- HfNb<sub>2</sub>Re<sub>3</sub> (No. 123): r²SCAN mean Bader charge (Hf) 1.49 e, mean Bader charge (Nb) 1.13 e, mean Bader charge (Re) -1.25 e
- Ba<sub>6</sub>RhS<sub>2</sub>Cl<sub>3</sub> (No. 12): r2SCAN+rVV10 magnetisation 0.026 T, spin polarisation at Fermi level 0.0 %
- Zr<sub>2</sub>VRh (No. 123): r²SCAN formation energy -0.5 eV per atom
- K<sub>2</sub>Ba<sub>3</sub>Br<sub>8</sub> (No. 65): r2SCAN+rVV10 hole mass (along b) 0.80 m_e, hole mass (along c) 3.0 m_e, hole mass (along a) 3.9 m_e
- Sc<sub>9</sub>GaAl<sub>2</sub> (No. 123): r²SCAN formation energy -0.3 eV per atom
- BaZnGe (No. 194): r²SCAN states at the Fermi level 0.20 per eV per atom
- Sn<sub>4</sub>GeSe<sub>6</sub> (No. 9): r2SCAN+rVV10 electron mass (at 9° from [101]) 0.88 m_e, electron mass (along b) 1.1 m_e, electron mass (at 9° from [10−1]) 1.5 m_e
- RbY<sub>2</sub>AgS<sub>4</sub> (No. 63): r2SCAN+rVV10 energy above hull 22 meV/atom, cohesive energy 4.98 eV/atom, density 4.27 g/cm³